{"formula": "CaPbTi2O6", "sg": "Pmm2", "xc": "LAK", "calculated E_gap [eV]": 2.95}